First-principles data

[HSE06 on r2SCAN geometries] amorphous InGaO_x (In/Ga = 3/1), In atom (bonded to 6 O at 2.02 to 2.36 Å), defect-free, quenched sample 1 (remark: such values missed their lab check, which had only other elements; a learned potential made the glass; the sign means little, as η is near 1): ¹¹⁵In quadrupole coupling C_Q (eQV_zz/h) = 259 MHz
[HSE06 on r2SCAN geometries] amorphous In-Zn oxide (In:Zn = 1:1), In atom (bonded to 6 O; 2.80 Å from the defect) at interstitial H (charge -1; as H on metal; nearest metals In at 1.8 Å, Zn at 1.9 Å, In at 2.5 Å, In at 2.8 Å and Zn at 2.8 Å) (remark: such values missed their lab check, which had only other elements; a learned potential made the glass; usually not the lowest form at this charge): ¹¹⁵In quadrupole coupling C_Q (eQV_zz/h) = 167 MHz
[LAK on r2SCAN geometries] a-InGaZnO (In:Ga:Zn = 4:1:1), In atom (bonded to 6 O; 3.96 Å from the defect) at an O vacancy (charge 0; the missing O was bonded to 3 In and 1 Zn; nearest metals In at 1.9 Å, In at 2.0 Å, In at 2.4 Å, Zn at 2.7 Å and Ga at 3.6 Å) (remark: such values missed their lab check, which had only other elements; a learned potential made the glass; it may ionize in a larger cell): ¹¹⁵In quadrupole coupling C_Q (eQV_zz/h) = -200 MHz
[r²SCAN] amorphous InGaZnO4, In atom (bonded to 5 O and 1 H; to 6 O without the defect; 2.25 Å from the defect) at an O vacancy holding one H (charge -1; as H on metal; the missing O was bonded to 3 In and 1 Ga; nearest metals In at 2.1 Å, In at 2.3 Å, Ga at 2.4 Å, In at 2.6 Å and Ga at 3.7 Å) (remark: such values missed their lab check, which had only other elements; a learned potential made the glass; metals trap two of the electrons, and in HSE06 such forms are almost never as stable as charge +1): ¹¹⁵In quadrupole coupling C_Q (eQV_zz/h) = 315 MHz, η (EFG) = 0.49
[LAK on r2SCAN geometries] amorphous In-Ga-Zn oxide (In:Ga:Zn = 2:1:1), In atom (bonded to 6 O at 2.13 to 2.34 Å), defect-free, quenched sample 3 (remark: such values missed their lab check, which had only other elements; a learned potential made the glass): ¹¹⁵In quadrupole coupling C_Q (eQV_zz/h) = 195 MHz
[LAK on r2SCAN geometries] non-crystalline In2O3, In atom (bonded to 6 O; 3.76 Å from the defect) at interstitial H (charge -1; as H on metal; nearest metals In at 1.9 Å, In at 2.0 Å, In at 2.9 Å, In at 3.1 Å and In at 3.1 Å) (remark: such values missed their lab check, which had only other elements; a learned potential made the glass; usually not the lowest form at this charge): ¹¹⁵In quadrupole coupling C_Q (eQV_zz/h) = 183 MHz
[LAK on r2SCAN geometries] amorphous InGaO_x (In/Ga = 2/1), In atom (bonded to 6 O; 3.59 Å from the defect) at an O vacancy (charge 0; the missing O was bonded to 4 In; nearest metals In at 1.9 Å, In at 2.1 Å, In at 2.2 Å, In at 2.6 Å and In at 3.6 Å) (remark: such values missed their lab check, which had only other elements; a learned potential made the glass; it may ionize in a larger cell): ¹¹⁵In quadrupole coupling C_Q (eQV_zz/h) = -132 MHz
[r²SCAN] amorphous In-Ga oxide (In:Ga = 1:1), In atom (bonded to 6 O at 2.06 to 2.39 Å), defect-free, quenched sample 2 (remark: such values missed their lab check, which had only other elements; a learned potential made the glass): ¹¹⁵In quadrupole coupling C_Q (eQV_zz/h) = -233 MHz, η (EFG) = 0.45
[LAK on r2SCAN geometries] amorphous In-Ga-Zn oxide (In:Ga:Zn = 10:1:1), In atom (bonded to 6 O at 2.13 to 2.22 Å), defect-free, quenched sample 3 (remark: such values missed their lab check, which had only other elements; a learned potential made the glass): ¹¹⁵In quadrupole coupling C_Q (eQV_zz/h) = 140 MHz
[LAK on r2SCAN geometries] a-InGaZnO (In:Ga:Zn = 1:1:2), In atom (bonded to 5 O; to 6 O without the defect; 3.01 Å from the defect) at interstitial H (charge +1; as a hydroxyl; nearest metals Ga at 2.4 Å, Zn at 2.6 Å, Zn at 2.8 Å, Ga at 2.8 Å and In at 3.0 Å) (remark: such values missed their lab check, which had only other elements; a learned potential made the glass): ¹¹⁵In quadrupole coupling C_Q (eQV_zz/h) = 317 MHz
[r2SCAN with semicore states] a-InGaZnO (In:Ga:Zn = 3:1:2), In atom (bonded to 5 O at 2.09 to 2.34 Å), defect-free, quenched sample 5 (remark: such values missed their lab check, which had only other elements; a learned potential made the glass; the sign means little, as η is near 1): ¹¹⁵In quadrupole coupling C_Q (eQV_zz/h) = 196 MHz
[HSE06 on r2SCAN geometries] amorphous In-Ga-Zn oxide (In:Ga:Zn = 4:2:3), In atom (bonded to 6 O; to 5 O without the defect; 2.98 Å from the defect) at interstitial H (charge +1; as a hydroxyl; nearest metals Zn at 2.3 Å, In at 2.6 Å, In at 2.6 Å, Zn at 2.6 Å and In at 3.0 Å) (remark: such values missed their lab check, which had only other elements; a learned potential made the glass; the structure isn't a minimum in HSE06; includes a lasting rearrangement of the glass): ¹¹⁵In quadrupole coupling C_Q (eQV_zz/h) = 330 MHz
[HSE06 on r2SCAN geometries] a-InGaZnO (In:Ga:Zn = 5:1:6), In atom (bonded to 4 O; 3.82 Å from the defect) at an O vacancy (charge 0; the missing O was bonded to 2 In and 1 Ga; nearest metals Ga at 1.5 Å, In at 1.8 Å, Zn at 3.2 Å, In at 3.3 Å and Zn at 3.4 Å) (remark: such values missed their lab check, which had only other elements; a learned potential made the glass; includes a lasting rearrangement of the glass): ¹¹⁵In quadrupole coupling C_Q (eQV_zz/h) = -228 MHz
[LAK on r2SCAN geometries] amorphous In-Ga-Zn oxide (In:Ga:Zn = 5:1:3), In atom (with a share of the trapped electrons; neighbours O at 2.06, 2.13 and 2.20 Å; nearest metal Zn at 2.56 Å; 2.83 Å from the defect) at interstitial H (charge -1; as a hydroxyl; nearest metals Zn at 2.7 Å, In at 2.8 Å, In at 2.8 Å, In at 2.8 Å and Zn at 2.9 Å) (remark: such values missed their lab check, which had only other elements; a learned potential made the glass; it may ionize in a larger cell; metals trap two of the electrons, and in HSE06 such forms are almost never as stable as charge +1; includes a lasting rearrangement of the glass): ¹¹⁵In quadrupole coupling C_Q (eQV_zz/h) = -433 MHz, η (EFG) = 0.51
[LAK on r2SCAN geometries] amorphous InGaO_x (In/Ga = 1/2), In atom (bonded to 5 O at 2.04 to 2.19 Å), defect-free, quenched sample 2 (remark: such values missed their lab check, which had only other elements; a learned potential made the glass): ¹¹⁵In quadrupole coupling C_Q (eQV_zz/h) = 318 MHz